| Formula | Case | Theory | Remark | Dopant or impurity segregation energy, bulk Ir substitutional site as zero (negative if trapped) [eV] |
|---|---|---|---|---|
| Al solute at the Σ7(321)[-111] STGB of fcc Ir | substituting for Ir 3.5 Å from the boundary plane, one solute atom per 0.83 nm² | r2SCAN | this method missed its lab check | -0.02 |